formula; space group; theory; result
MnCo2S4; Imma, No. 74; DFT-r2SCAN; "second-order elastic constant C44 56.2 GPa; second-order elastic constant C55 48.6 GPa; second-order elastic constant C66 39.0 GPa"
CoAlW2O8; P-1; r2SCAN+U; "second-order elastic constant C45 10.3 GPa; second-order elastic constant C46 -0.7 GPa; second-order elastic constant C56 -4.5 GPa"
Co3Si7; Im-3m, No. 229; DFT-r2SCAN; "second-order elastic constant C11 360 GPa; second-order elastic constant C12 98.4 GPa; second-order elastic constant C44 116 GPa"
Sr2GaSnS5; Cmc21; DFT-r2SCAN; "second-order elastic constant C44 20.3 GPa; second-order elastic constant C55 37.4 GPa; second-order elastic constant C66 31.1 GPa"